Simulation summary

* clean MgO(100), C atom (in C2H6Al; bonded to 3 H and Al; one of 2 alike) of the adsorbed product of the step AlMe3 → AlMe2* + Me*, adsorption density 0.71 nm⁻²: r2SCAN+rVV10 (remark: the product may have lower forms) smallest bond length d(C–H) 1.09 Å, largest bonded C–H distance 1.10 Å, internuclear distance of the carbon-aluminum bond 1.96 Å, height above the topmost non-hydrogen atom of the adsorbate-free surface 2.6 Å
* hydroxyl-covered monoclinic ZrO2(001) with a bridging OH density of 7.5 × 10¹⁴ cm⁻², C atom (in C9H17N2Zr; bonded to 3 H and N; C-N 1.47 Å; one of 2 alike) of the adsorbed product of the step O-H* + ZrCp(NMe2)3 → O-Zr(C5H5)(NMe2)2* + HNMe2, adsorption density 0.93 nm⁻²: r2SCAN+rVV10 (remark: the product may have lower forms) smallest bond length d(C–H) 1.09 Å, largest bonded C–H distance 1.10 Å, height above the topmost non-hydrogen atom of the adsorbate-free surface 2.4 Å
* clean β-Si3N4(0001) slab, C atom (bonded to 3 H and C; 1.8 Å above the adsorbate-free surface's top heavy atom) of intact adsorbed Ti(OiPr)4, adsorption density 0.67 nm⁻²: r2SCAN+rVV10 (remark: the surface is metastable, as it has a lower form) smallest bond length d(C–H) 1.09 Å, largest bonded C–H distance 1.13 Å, C–C bond length 1.52 Å
* clean AlN(10-10), C atom (in C9H17HfN2; bonded to 3 H and N; 2.5 Å above the adsorbate-free surface's top heavy atom; one of 2 alike) of reacted HfCp(NMe2)3 (split into C9H17HfN2 (on Al and N) and C2H6N (on Al)), adsorption density 0.59 nm⁻²: r2SCAN+rVV10 (remark: other products may be lower) smallest bond length d(C–H) 1.08 Å, largest bonded C–H distance 1.10 Å, internuclear distance of the carbon-nitrogen bond 1.48 Å
* bare SnO2 rutile (110) surface, C atom (in C3H9Si; bonded to 3 H and Si; C-Si 1.88 Å) of reacted SiMe3Cl (split into C3H9Si (on O) and Cl (on Sn)), adsorption density 0.78 nm⁻²: r2SCAN+rVV10 (remark: other products may be lower) smallest bond length d(C–H) 1.09 Å, largest bonded C–H distance 1.10 Å, height above the topmost non-hydrogen atom of the adsorbate-free surface 1.6 Å
* Si0.5Ge0.5(100)-(2×1), with one H on each dimer atom, C atom (in C9H17N2Zr; bonded to 3 H and N; one of 4 alike) of the adsorbed product of the step Si-H* + ZrCp(NMe2)3 → Si-Zr(C5H5)(NMe2)2* + HNMe2, coverage 0.82 per nm²: r2SCAN+rVV10 (remark: one random arrangement of the alloy; the product may have lower forms) smallest bond length d(C–H) 1.09 Å, largest bonded C–H distance 1.10 Å, internuclear distance of the carbon-nitrogen bond 1.45 Å, height above the topmost non-hydrogen atom of the adsorbate-free surface 3.4 Å
* diamond(111), with one H on each top C atom, C atom (in C6H18HfN3; bonded to 3 H and N; one of 6 alike) of the adsorbed product of the step C-H* + Hf(NMe2)4 → C-Hf(NMe2)3* + HNMe2, coverage 1.14 per nm²: r2SCAN+rVV10 (remark: the product may have lower forms) smallest bond length d(C–H) 1.09 Å, largest bonded C–H distance 1.10 Å, internuclear distance of the carbon-nitrogen bond 1.45 Å, height above the topmost non-hydrogen atom of the adsorbate-free surface 4.1 Å
* OH-terminated amorphous HfO2 (6.7 OH nm⁻²), C atom (in C12H29N3Ta; bonded to 2 H, N and C; one of 4 alike) of the adsorbed product of the step O-H* + Ta(NtBu)(NEt2)3 → O-Ta(NtBu)(NEt2)2* + HNEt2, adsorption density 0.84 nm⁻²: r2SCAN+rVV10 (remark: one small patch, and a learned potential made the glass; the product may have lower forms) smallest bond length d(C–H) 1.10 Å, largest bonded C–H distance 1.11 Å, internuclear distance of the carbon-nitrogen bond 1.45 Å, C–C bond length 1.51 Å, height above the topmost non-hydrogen atom of the adsorbate-free surface 1.7 Å
* clean Cu(111), C atom (bonded to 3 H and O; one of 4 alike) of intact adsorbed Ti(OMe)4, adsorption density 1.14 nm⁻²: r2SCAN+rVV10 smallest bond length d(C–H) 1.09 Å, largest bonded C–H distance 1.10 Å, internuclear distance of the carbon-oxygen bond 1.41 Å, height above the topmost non-hydrogen atom of the adsorbate-free surface 4.8 Å
* bare TiO2 rutile (110) surface, C atom (in C2H6Al; bonded to 3 H and Al; C-Al 1.95 Å) of the adsorbed product of the step AlMe3 → AlMe2* + Me*, adsorption density 0.87 nm⁻²: r2SCAN+rVV10 (remark: the product may have lower forms) smallest bond length d(C–H) 1.09 Å, largest bonded C–H distance 1.10 Å, height above the topmost non-hydrogen atom of the adsorbate-free surface 2.8 Å